Calculated properties

Mg2BN2H (Imm2) by r²SCAN => density 1.85 g/cm³, cohesive energy 4.43 eV/atom